Calculated properties

- rhombohedral InAlSb2 (indium aluminum antimonide) in R3m, uniaxially strained by +0.8% along [11-20]: HSE06 lowest optical phonon frequency at Γ (imaginary shown as negative) 32.74 1/cm